DFT results

Calculations on the recoil ejection of F from the surface of fluorinated monoclinic HfO2(001), with 7.6 bridging F per nm², then modified (O replaced by 2 F: 5.7 per nm²) (kick along the outward normal to the F atom, which has 3 F-Hf bonds to the surface and lies 2.37 Å below the highest atom, 1.06 nm² cell at 0 K, one trajectory after a recoil of 16.62 eV) with r²SCAN molecular dynamics yield a maximum restoring force F_max on F of 9.78 eV/Å, a F rise at F_max of 1.43 Å, an ejection angle from the surface normal as the F clears the surface of 45 deg, a lateral kinetic energy of the F atom as it clears the surface of 1.52 eV, a total kinetic energy of the slab atoms at the moment the F comes clear of 3.77 eV and a largest slab-atom displacement at the moment the ejected F comes clear of 2.07 Å. Calculations on the recoil ejection of F from the surface of (100) surface of molybdenum, initially bare, with 7.6 fluorine atoms added per square nanometer (kick along the outward normal to the F atom, which has 2 F-Mo bonds to the surface and lies 0.01 Å below the highest atom, 0.79 nm² cell at 0 K, one trajectory after a recoil of 6.058 eV) with r²SCAN molecular dynamics (remark: the fragment may still share charge with the slab where its flight was stopped) yield a maximum restoring force F_max on F of 3.02 eV/Å, a F rise at F_max of 0.63 Å, an ejection angle from the surface normal as the F clears the surface of 6 deg, a lateral kinetic energy of the F atom as it clears the surface of 0.02 eV, a total kinetic energy of the slab atoms at the moment the F comes clear of 0.08 eV and a largest slab-atom displacement at the moment the ejected F comes clear of 0.08 Å.